With B2GP-PLYP-D3(BJ)//ωB97X-D3(BJ), we obtain for the gas-phase dissociative ionization e⁻ + ZnCl(StBu) → ZnCl + StBu⁺ (rearranged) + 2 e⁻ (remark: not checked against measurements) a thermochemical threshold energy at 0 K of 9.73 eV.

With B2GP-PLYP-D3(BJ)//ωB97X-D3(BJ), we obtain for the gas-phase DEA pathway of GeCl3(O2CH) with GeCl3⁻ as the ionic fragment and O2CH as the neutral fragment (remark: not checked against measurements) a thermochemical threshold energy at 0 K of 0.19 eV.

Calculations on the gas-phase ion-pair formation e⁻ + CF3CH=CF2 → CF3CHCF⁺ (rearranged) + F⁻ + e⁻ (parent molecule: 1,1,3,3,3-pentafluoropropene) with ωB97M-V//ωB97X-D3(BJ) (remark: not checked against measurements) yield a thermochemical threshold energy at 0 K of 9.05 eV.

With PBE0-D3(BJ)//ωB97X-D3(BJ), we obtain for the gas-phase dissociative electron attachment e⁻ + MoCl(PMe3) → Mo(PMe3) + Cl⁻ (remark: not checked against measurements; a ground state's spin is unsure) a thermochemical threshold energy at 0 K of 1.48 eV.

With PBE0-D3(BJ)//ωB97X-D3(BJ), we obtain for the electron-induced loss of a singly charged fluorine cation from gas-phase TeF3 leaving neutral TeF2 and 2 free electrons (remark: not checked against measurements) a thermochemical threshold energy at 0 K of 20.69 eV.

Calculations on the gas-phase dissociative electron attachment e⁻ + SiHMe2 → SiMe2 + H⁻ with PBE0-D3(BJ)//ωB97X-D3(BJ) (remark: not checked against measurements) yield a thermochemical threshold energy at 0 K of 2.31 eV.

Calculations on gas-phase negative ion formation via e⁻ + GaH2(OH) → GaH(OH) + H⁻ with r2SCAN-D4//ωB97X-D3(BJ) (remark: not checked against measurements) yield a thermochemical threshold energy at 0 K of 2.54 eV.

With PBE0-D3(BJ)//ωB97X-D3(BJ), we obtain for the electron-induced loss of a singly charged bromine cation from gas-phase RhClBr2 leaving neutral RhClBr and 2 free electrons (remark: not checked against measurements; a ground state's spin is unsure) a thermochemical threshold energy at 0 K of 13.41 eV.

With B2GP-PLYP-D3(BJ)//ωB97X-D3(BJ), we obtain for the gas-phase ion-pair formation e⁻ + RuH2F2 → RuH2F⁺ (rearranged) + F⁻ + e⁻ (remark: not checked against measurements) a thermochemical threshold energy at 0 K of 9.69 eV.

With r2SCAN-D4//ωB97X-D3(BJ), we obtain for the gas-phase dissociative ionization e⁻ + BCl(OH) → B(OH)⁺ + Cl + 2 e⁻ (remark: not checked against measurements) a thermochemical threshold energy at 0 K of 12.89 eV.

Calculations on gas-phase negative ion formation via e⁻ + IrO3 → IrO2 + O⁻ with r2SCAN-D4//ωB97X-D3(BJ) (remark: not checked against measurements) yield a thermochemical threshold energy at 0 K of 3.57 eV.

Calculations on the electron-induced loss of a singly charged iodine cation from gas-phase VI3 leaving neutral VI2 and 2 free electrons with B2GP-PLYP-D3(BJ)//ωB97X-D3(BJ) (remark: not checked against measurements; includes a large, rough spin-orbit shift; an electronic state is unsure) yield a thermochemical threshold energy at 0 K of 12.39 eV.

Calculations on the gas-phase dissociative ionization e⁻ + SiH2(thf) → SiH2⁺ + THF + 2 e⁻ (thf: tetrahydrofuran) with r2SCAN-D4//ωB97X-D3(BJ) (remark: not checked against measurements) yield a thermochemical threshold energy at 0 K of 9.90 eV.

With r2SCAN-D4//ωB97X-D3(BJ), we obtain for the gas-phase reaction e + Pt(PF3)2 → PF3⁺ + Pt(PF3) + 2e (remark: not checked against measurements) a thermochemical threshold energy at 0 K of 13.06 eV.

Calculations on the Cr⁺ + S⁻ ion-pair channel in gas-phase electron–CrS collisions with PBE0-D3(BJ)//ωB97X-D3(BJ) (remark: not checked against measurements) yield a thermochemical threshold energy at 0 K of 8.08 eV.

With r2SCAN-D4//ωB97X-D3(BJ), we obtain for the gas-phase dissociative ionization e⁻ + AlH2(OSiH3) → AlH2⁺ + SiH3O + 2 e⁻ (remark: not checked against measurements) a thermochemical threshold energy at 0 K of 12.83 eV.

Calculations on the gas-phase dissociative ionization e⁻ + AlMe(vinyl) → AlMe + C2H3⁺ + 2 e⁻ with PBE0-D3(BJ)//ωB97X-D3(BJ) (remark: not checked against measurements) yield a thermochemical threshold energy at 0 K of 11.01 eV.

Calculations on the gas-phase dissociative ionization e⁻ + BMe3(NMe3) → BMe3⁺ + NMe3 + 2 e⁻ with r2SCAN-D4//ωB97X-D3(BJ) (remark: not checked against measurements) yield a thermochemical threshold energy at 0 K of 10.07 eV.

Calculations on the gas-phase dissociative electron attachment e⁻ + MoCl3(NCMe)2 → MoCl3(NCMe)⁻ + MeCN (NCMe: acetonitrile) with PBE0-D3(BJ)//ωB97X-D3(BJ) (remark: not checked against measurements) yield a thermochemical threshold energy at 0 K of -1.12 eV.

With ωB97M-V//ωB97X-D3(BJ), we obtain for the dipolar dissociation (DD) channel e⁻ + BrNO → O⁻ + [NBr]⁺ + e⁻ (gas phase) (remark: not checked against measurements) a thermochemical threshold energy at 0 K of 14.44 eV.

Calculations on the gas-phase dissociative electron attachment e⁻ + n-C6H14 → CH3CHCH2CH2CH2CH3⁻ + H (parent molecule: hexane) with PBE0-D3(BJ)//ωB97X-D3(BJ) (remark: not checked against measurements) yield a thermochemical threshold energy at 0 K of 4.25 eV.

With r2SCAN-D4//ωB97X-D3(BJ), we obtain for the gas-phase dissociative ionization e⁻ + Si(CH2Ph)Cl3 → Si(CH2Ph)Cl2⁺ (rearranged) + Cl + 2 e⁻ (remark: not checked against measurements) a thermochemical threshold energy at 0 K of 11.45 eV.

Calculations on gas-phase negative ion formation via e⁻ + SbH3 → SbH2 + H⁻ with r2SCAN-D4//ωB97X-D3(BJ) (remark: not checked against measurements) yield a thermochemical threshold energy at 0 K of 2.05 eV.

With B2GP-PLYP-D3(BJ)//ωB97X-D3(BJ), we obtain for the Cl-loss channel forming PbOCl⁻ in DEA to gaseous PbOCl2 (remark: not checked against measurements) a thermochemical threshold energy at 0 K of -1.63 eV.